Computed values

NiV2 (space group #139) was studied in RPA@PBEsol (remark: doubtful: it includes the strain energy of another functional's geometry), where its formation enthalpy equals -0.03 eV/atom. Al9Ag2Cu4 (space group #12) (uniaxial strain ε = +1.5% along [010]) was studied in optB86b-vdW, where its mean density of states in a window of roughly ±0.4 eV centred on EF equals 0.323 states/eV per atom. Sn3Ta2Te10 (space group #164) was studied in LAK, where its mean density of states in a window of roughly ±0.4 eV centred on EF equals 0.439 states/eV per atom. Al4Ga2P5As (space group #156) ((0001) biaxial strain, ε = -3%) was studied in PET-OMAD-S (machine-learned potential), where its E_strain equals 20.85 meV per atom and its mean in-plane normal stress in the tension-positive convention equals -5.565 GPa.